First-principles data

We ran PET-OMat-S (machine-learned potential) on the (001) surface of TaNSe (space group P21/c) (11.2 Å film) and found that its surface energy γ is 0.91 J m-2. We ran PET-OMat-S (machine-learned potential) on the (001) surface of Cu3Al (space group Pmmn) (9.0 Å film) and found that its surface energy γ is 1.42 J m-2. When a (001)-oriented m-ZrO2 surface (7.8-Å-thick slab) is calculated with LDA, the surface energy γ is 1.76 J m-2. Measurements on ZrO2 (monoclinic, P21/c) find a mean surface energy of 2.9 J/m² (surface enthalpy, hydrated surface, averaged over facets, calorimetry on nanoparticles). When the (010) surface of NbMo (space group Cmmm) (13.6 Å film) is calculated with PBEsol, the surface energy γ is 2.73 J m-2. When a (010)-oriented MnP-type PtSi surface (7.2-Å-thick slab) is calculated with PBE (remark: doubtful: it includes the strain energy of another functional's geometry), the surface energy γ is 1.44 J m-2. We ran r²SCAN+D3(BJ) on the (110) surface of SrCaSbI (space group P4/mmm) (9.9 Å film) and found that its surface energy γ is 0.37 J m-2. When a (10-10)-oriented alpha-NiS surface (space group P63/mmc, #194) (8.8-Å-thick slab) is calculated with MACE-MPA-0 (machine-learned potential), the surface energy γ is 0.54 J m-2. When a (11-20)-oriented Co5 Fe1 surface (space group P-6m2, #187) (3.7-Å-thick slab) is calculated with PBEsol, the surface energy γ is 2.87 J m-2. We ran PET-OMat-S (machine-learned potential) on a (100)-oriented Al1 O4 V1 surface (space group I-4m2, #119) (5.5-Å-thick slab) and found that its surface energy γ is 0.70 J m-2. We ran PET-OMAD-S (machine-learned potential) on a (010)-oriented Ca2 O4 Pb1 surface (space group Pbam, #55) (14.9-Å-thick slab) and found that its surface energy γ is 1.08 J m-2. When a (11-20)-oriented Ga1 In1 Sb2 surface (space group P3m1, #156) (6.7-Å-thick slab) is calculated with PBEsol, the surface energy γ is 0.43 J m-2. When a (100)-oriented Na1 O3 Ta1 surface (space group Cmcm, #63) (7.2-Å-thick slab) is calculated with MS2 (remark: doubtful: it includes the strain energy of another functional's geometry), the surface energy γ is 0.31 J m-2. When a (010)-oriented Mo1 P2 surface (space group Cmc21, #36) (5.6-Å-thick slab) is calculated with PBEsol, the surface energy γ is 1.57 J m-2. When a (100)-oriented FeB-type HfSi surface (space group Pnma, #62) (6.8-Å-thick slab) is calculated with LDA (remark: doubtful: it includes the strain energy of another functional's geometry), the surface energy γ is 2.84 J m-2. When a (010)-oriented Hf1 O4 Zr1 surface (space group P21/m, #11) (7.1-Å-thick slab) is calculated with LAK (remark: doubtful: it includes the strain energy of another functional's geometry), the surface energy γ is 1.26 J m-2. When the (110) surface of Fe2PtPd (space group Pmmm) (8.7 Å film) is calculated with EAM (force field), the surface energy γ is 2.00 J m-2. We ran MACE-MPA-0 (machine-learned potential) on a (010)-oriented Co1 Ge1 Ni1 Si1 surface (space group Pmc21, #26) (17.4-Å-thick slab) and found that its surface energy γ is 2.06 J m-2. When a (001)-oriented Co2 Cu3 surface (space group Immm, #71) (12.2-Å-thick slab) is calculated with PET-OMat-S (machine-learned potential), the surface energy γ is 1.80 J m-2. We ran PBEsol on a (010)-oriented Fe1 La2 O2 S2 surface (space group C2/m, #12) (5.8-Å-thick slab) and found that its surface energy γ is 0.94 J m-2. When a (110)-oriented cubic BP surface (6.4-Å-thick slab) is calculated with r²SCAN+D3(BJ) (remark: doubtful: it includes the strain energy of another functional's geometry), the surface energy γ is 2.32 J m-2. When a (010)-oriented Al2 As5 Ga1 In2 surface (space group Cm, #8) (4.1-Å-thick slab) is calculated with PW91 (remark: doubtful: it includes the strain energy of another functional's geometry), the surface energy γ is 0.47 J m-2. We ran PET-MAD-S 1.6 (machine-learned potential) on the (11-20) surface of CoSi2 (space group P-3m1) (5.6 Å film) and found that its surface energy γ is 1.43 J m-2. When a (111)-oriented vacancy-ordered double perovskite Rb2WCl6 surface (17.0-Å-thick slab) is calculated with PBE (remark: doubtful: it includes the strain energy of another functional's geometry), the surface energy γ is 0.05 J m-2. When a (100)-oriented ε-Au3In surface (4.8-Å-thick slab) is calculated with PET-OMat-S (machine-learned potential), the surface energy γ is 0.53 J m-2.